{"formula": "CaIrSn", "sg": "#129", "xc": "r2SCAN meta-GGA", "remark": "without LO-TO splitting", "highest-frequency Γ mode without LO–TO splitting [cm^-1]": 208}